DFT results

ZrTa2WC4 (space group I-4m2), (100) surface, 8.9 Å film | HSE06 | work function Φ: 3.42 eV
HfTiInN (space group P-3m1), (10-10) surface, 8.2 Å film | PBEsol | work function Φ: 3.82 eV
NbTiC (space group R3m, No. 160), (11-20) surface plane, 7.7 Å film | AM05 | work function Φ: 2.79 eV
Pt4Pd5Zn (space group Pmmm), (110) surface, 9.0 Å film | PBEsol | work function Φ: 5.46 eV